DFT results

[MACE-MPA-0 (machine-learned potential)] TaZn₃ (space group No. 194), Nb replacing Ta (site 2 of 2), sublattice concentration 1/12: substitution energy = -0.38 eV
[PBEsol+DMFT] MnCo2Fe3 (space group P-3m1): largest screened d-shell local moment in the paramagnetic phase = 2.020 Bohr magnetons, highest instantaneous on-site magnetic moment of the d electrons = 2.721 Bohr magnetons
[r2SCAN+rVV10] Fe₄Co₂Pt₅Ni₅ (space group No. 38): electronic density of states near the Fermi level (within about 0.4 eV) = 0.557 states/eV per atom, DOS spin polarization near E_F = -43.30 %, highest spin moment of any atom = 3.338 Bohr magnetons
[r2SCAN+rVV10] Pb2TaRuO6 (space group R-3), Ga substituting for Pb, 1 in 6: electronic density of states near the Fermi level (within about 0.4 eV) = 0.267 states/eV per atom, DOS spin polarization near E_F = -93.46 %, total magnetic moment per cell = 4 Bohr magnetons, highest spin moment of any atom = 0.890 Bohr magnetons
[HSE06] SrRh₂Sn₂ (space group No. 129): electronic density of states near the Fermi level (within about 0.2 eV) = 0.411 states/eV per atom
[r2SCAN] TaIrSi (space group No. 216), Os replacing Ir, sublattice concentration 1/16: calculated maximum gap around the Fermi energy = 0.820 eV, calculated energy separation between the highest filled and lowest empty states = 0.000 eV
[r2SCAN+SOC] Zr3Se2 (space group I4/mmm), (100) surface, 7.3 Å film: electronic density of states near the Fermi level (within about 0.2 eV) = 1.161 states/eV per atom
[MACE-MPA-0 (machine-learned potential)] PbSn₄S₅(100) surface (space group No. 79), slab thickness = 9.1 Å: surface energy γ = 0.14 J/m²
[PBEsol] Nb₂CrMn(110) surface (space group No. 225), slab thickness = 4.3 Å: electronic density of states near the Fermi level (within about 0.2 eV) = 1.191 states/eV per atom, DOS spin polarization near E_F = -17.81 %, highest spin moment of any atom = 1.693 Bohr magnetons
[r2SCAN+D3(BJ)] SnZrNb₂S₈ (space group No. 156), neutral Nb vacancy (site 1 of 2), 48-atom host supercell, chemical potentials taken from the elemental phases: formation enthalpy = 4.70 eV
[HISS] MgSnGe2O6 (space group C2/c), (001) surface, 10.7 Å film: calculated bandgap = 4.33 eV
[PBEsol] V₄AuAlC₂ (space group No. 187) (remark: without LO-TO splitting): highest phonon wavenumber at q = 0 (without LO–TO splitting) = 728 cm-1